Q: What does HISS give for the (10-10) surface of HfN (P63/mmc) (8.1 Å film) (remark: doubtful: it includes the strain energy of another functional's geometry)?
A: The surface energy is 2.21 J m-2.

Q: What does PET-MAD-S 1.6 (machine-learned potential) give for VMo4Ge3 (I4/mcm)?
A: The formation energy per atom is -0.19 eV atom⁻¹.

Task: estimate the r2SCAN meta-GGA result for Ge substituting for As (GeAs) (site 1 of 2) in TaNbAsP (Cc) (1 out of 8).
Answer: calculated energy of the lowest unoccupied state relative to the highest occupied state 0.000 eV

Q: What does optB88-vdW give for the (010) Mg2HgS3 surface (Fdd2) (12.1 Å thick film) (remark: doubtful: it includes the strain energy of another functional's geometry)?
A: The surface energy is 0.58 J m-2.

Task: estimate the DD-PBE0 result for Sb substituting for Mg (SbMg) (4-fold site) in tetragonal dimagnesium titanate (1 out of 8).
Answer: calculated energy of the lowest unoccupied state relative to the highest occupied state 2.313 eV, net spin magnetisation per cell 1 Bohr magnetons and maximum local spin moment 0.441 Bohr magnetons

Q: What does HSE06 hybrid DFT give for Si substituting for Ga (SiGa) in ordered In0.625Ga0.375As (R3) (1 out of 6)?
A: The calculated energy of the lowest unoccupied state relative to the highest occupied state is 0.000 eV.

Q: What does HSE06 hybrid DFT give for InAlPAs (P-4m2)?
A: The calculated maximum gap around the Fermi energy is 2.033 eV and the calculated energy of the lowest unoccupied state relative to the highest occupied state is 2.033 eV.

Task: estimate the HSEsol result for neutral W on the Ti site (WTi) in W2TiMoS8 (P3m1) (48 atoms per supercell).
Answer: mean density of states in a window of roughly ±0.4 eV centred on EF 0.120 states/eV per atom

Task: estimate the HSE06+D3(BJ) result for TiPt3S3Te4Se (Cm).
Answer: calculated band-gap energy 0.00 eV

Task: estimate the GGA-PBEsol result for Fr2Tl3I5 (C2/m) (remark: doubtful).
Answer: CBM effective mass 0.80 m₀

Q: What does DFT-LDA give for the (10-11) CaBe2P2 surface (P-3m1) (8.7 Å thick film) (remark: doubtful: it includes the strain energy of another functional's geometry)?
A: The surface energy is 0.66 J m-2.

Task: estimate the r²SCAN+SOC result for Ge substituting for Sn (GeSn) (8-fold site) in Y2Sc4Sn3O2 (I4/mmm) (1 out of 9).
Answer: mean density of states in a window of roughly ±0.4 eV centred on EF 0.498 states/eV per atom

Q: What does HSE12s give for neutral C at an interstitial site (C_i) in Ca2Ni4ZnP3 (P-4m2) (30 atoms per supercell)?
A: The mean density of states in a window of roughly ±0.4 eV centred on EF is 0.318 states/eV per atom.

Task: estimate the r²SCAN+D3(BJ) result for a sheet of InSb2Se (R3m) (2 layers).
Answer: mean density of states in a window of roughly ±0.2 eV centred on EF 0.357 states/eV per atom

Q: What does HSE06 hybrid DFT give for Pb5Cd2Se2Te5 (Cm)?
A: The calculated maximum gap around the Fermi energy is 0.632 eV and the calculated energy of the lowest unoccupied state relative to the highest occupied state is 0.632 eV.

Task: estimate the rev-vdW-DF2 result for a neutral As-site vacancy (VAs) (site 1 of 2) in Y4As3Te (P63/mmc) (48 atoms per supercell).
Answer: mean density of states in a window of roughly ±0.4 eV centred on EF 0.320 states/eV per atom

Q: What does GGA-PBEsol give for cesium chlorostannate (Cs2SnCl6) (P-3m1)?
A: The lowest zone-center optical phonon frequency (negative if imaginary) is 39.66 1/cm.

Q: What does SevenNet-0 (machine-learned potential) give for W substituting for Mo (WMo) (site 2 of 4) in TaMo15 (Pm-3m) (1 out of 30)?
A: The substitution energy is -0.03 eV.

Task: estimate the GGA-PBEsol result for SeO3 (R-3c).
Answer: calculated band-gap energy 0.75 eV

Task: estimate the r2SCAN meta-GGA result for Ti4Sb4Te3Se (C2).
Answer: average distance from Te to its 4 nearest neighbors 2.916 Å and average distance from Se to its 4 nearest neighbors 2.852 Å

Q: What does revTPSS give for Cs2MgCrH6 (P-3m1)?
A: The calculated maximum gap around the Fermi energy is 0.582 eV and the calculated energy of the lowest unoccupied state relative to the highest occupied state is 0.421 eV.

Task: estimate the GGA-PBEsol result for MnGa6 (Cmcm).
Answer: mean density of states in a window of roughly ±0.4 eV centred on EF 0.331 states/eV per atom

Q: What does GGA-PBEsol give for a neutral Rh-on-Ir antisite (site 1 of 2) in Y2Ir4RhB4 (Fmmm) (33-atom cell)?
A: The mean density of states in a window of roughly ±0.4 eV centred on EF is 0.280 states/eV per atom.

Task: estimate the r2SCAN meta-GGA result for Ba2SrLu4O9 (R3).
Answer: CBM effective mass 0.45 m₀